When gaseous B(NMe2)2 (name: bis(dimethylamido)boron) is calculated with ωB97X-D3(BJ), the B partial atomic charge (Hirshfeld) is 0.07 e, the Hirshfeld charge on each NMe2 ligand is -0.03 e, the Hirshfeld atomic spin population of boron is 0.71 and the Hirshfeld spin population ρ_s of each NMe₂ ligand is 0.14.
We ran r2SCAN+rVV10//rev-vdW-DF2 on Ti(cyclo[CCHCHCHCHCH])(C6H6) adsorbed on Si-terminated C54-TiSi2(111) precovered with 15.4 Si per nm² (1.82 nm² cell) (remark: the same calculation in rev-vdW-DF2 missed its lab check on clean surfaces; the surface itself rearranges; the layer rearranges into a lower form than its reference; the layer is metastable) and found that its ΔE_f (vs. Ti(s), CH4(g), H2(g)) is 11.91 eV.
When W4 cluster on Ru(0001) (before reaction with the surface) is calculated with RPBE (remark: the same calculation in r2SCAN+rVV10 missed its lab check), the energy of the heaped or upright form less the flat-lying form is 0.32 eV.
When Pt_Al-V_Al pair in Al3Pt2 (space group P-3m1) is calculated with PBEsol (remark: not checked against measurements; its lowest form is 2 × Al vacancy plus Pt interstitial), the E_b (positive means attraction) for 2 × Al vacancy and Pt interstitial is 0.72 eV.
We ran CCSD(T)//ωB97X-D3(BJ) on bond scission in a free Pd(CO)2 molecule to form Pd(CO) and CO (remark: not checked against measurements) and found that its bond dissociation energy (BDE) at 0 K is 1.42 eV.
We ran r2SCAN on C_i in ruthenium monosilicide (space group Pm-3m) (lowest-energy site, C coordinated by 2 Si and 4 Ru) and found that its minimum C-Si distance is 1.80 Å, its minimum C-Ru distance is 2.12 Å and its d(C–nearest ideal Si site) is 1.46 Å.
When a Zn atom (bonded to 4 O; 2.88 Å from the defect) at an O vacancy (charge +2; the missing O was bonded to 2 In and 2 Zn; nearest metals Zn at 1.8 Å, In at 2.3 Å, Zn at 2.9 Å, In at 2.9 Å and Zn at 3.2 Å) in amorphous In-Ga-Zn oxide (In:Ga:Zn = 2:1:2) is calculated with r2SCAN (remark: not checked against measurements; a learned potential made the glass; without the cell's charged background, about 0.2 eV higher per unit of positive charge; with the core hole its sign may differ), the initial-state Zn 1s core-level shift (CLS) from the mean Zn binding energy in the defect-free film is 0.33 eV and the initial-state zinc 1s core-electron binding energy minus that of the same atom without the defect is -0.18 eV.
We ran r2SCAN-D4//ωB97X-D3(BJ) on bond scission in a free Pd(OAc)2 molecule to form Pd(OAc) and OAc (remark: not checked against measurements) and found that its bond dissociation energy (BDE) at 0 K is 3.54 eV.
We ran ωB97M-V//ωB97X-D3(BJ) on the gas-phase dissociation TiCpF2 → TiF2 + Cp (remark: not checked against measurements) and found that its bond dissociation energy (BDE) at 0 K is 4.11 eV.
We ran ωB97X-D3(BJ) on gaseous BMe(NMe2)⁻ (singlet, anion of: (dimethylamido)(methyl)boron) (remark: more diffuse functions might bind the anion more; the ion is at best metastable) and found that its zero-point vibrational energy is 3.276 eV.
We ran ωB97M-V//ωB97X-D3(BJ) on bond scission in a free HfCl2(NH2) molecule to form HfCl2 and NH2 (remark: not checked against measurements) and found that its bond dissociation energy (BDE) at 0 K is 4.42 eV.
When the gas-phase ion-pair formation e⁻ + Ga(NMe2)2 → Ga(NMe2)⁺ + NMe2⁻ + e⁻ is calculated with CCSD(T)//ωB97X-D3(BJ) (remark: not checked against measurements), the thermochemical onset at 0 K is 8.11 eV.
We ran ωB97M-V//PBE0-D3(BJ) on the gas-phase reaction Sr(hfac)2 → Sr(hfac) + hfac (hfac: hexafluoroacetylacetonato) (remark: not checked against measurements) and found that its bond dissociation energy at 298 K (as an enthalpy) is 522.8 kJ/mol, its Gibbs free energy of reaction at 298 K and 1 bar is 462 kJ/mol, its Gibbs free energy of reaction at 500 K and 1 bar is 417 kJ/mol and its Gibbs free energy of reaction at 700 K and 1 bar is 371 kJ/mol.
We ran PBE0-D3(BJ) on the gas-phase reaction Sb(vinyl)3 → Sb(vinyl)2 + vinyl (remark: not checked against measurements) and found that its bond dissociation energy at 298 K (as an enthalpy) is 256.5 kJ/mol and its reaction entropy ΔS_r (298 K, 1 bar) is 168 J/(mol K).
When the gas-phase silylation AlF3 + SiHCl3 → Al(SiCl3)F2 + HF is calculated with ωB97M-V//ωB97X-D3(BJ), the Eckart transmission coefficient for the highest-energy transition state at 100 °C is 1, the Eckart transmission coefficient for the highest-energy transition state at 200 °C is 1, the Eckart transmission coefficient for the highest-energy transition state at 300 °C is 1 and the Eckart transmission coefficient for the highest-energy transition state at 400 °C is 1.
When near-interfacial V_O defect with one Cl atom added, a-SiO2 on a-InGaZnO4 (in the amorphous InGaZnO4, 1.2 Å away from interface 2) is calculated with HSE06 (remark: one site in one model; one charge is only metastable; the glass itself may hold the carrier; this method missed its lab check), the +1/0 trap level above the valence band edge of amorphous InGaZnO4 is 3.27 eV, the +1/-1 trap level above the valence band edge of amorphous InGaZnO4 is 3.20 eV and the 0/-1 trap level above the valence band edge of amorphous InGaZnO4 is 3.13 eV.